First-principles data

With revTPSS, we obtain for Cr₁₆Si₂Al₉ (Fmm2) (distant dopant pair) a near-Fermi-level density of states (DOS, window half-width ≈ 0.4 eV) of 0.779 states/eV per atom.
Calculations on Al₇La₃Mg₂ (R-3m) with optB88-vdW yield a near-Fermi-level density of states (DOS, window half-width ≈ 0.4 eV) of 0.462 states/eV per atom.
Calculations on a neutral W vacancy (site 1 of 3) in W3MoO8 (Cm) (36-atom cell) with HSE06 yield a near-Fermi-level density of states (DOS, window half-width ≈ 0.4 eV) of 0.094 states/eV per atom.
Calculations on Zn₄NiY (P-6m2) with r2SCAN yield a near-Fermi-level density of states (DOS, window half-width ≈ 0.4 eV) of 0.512 states/eV per atom.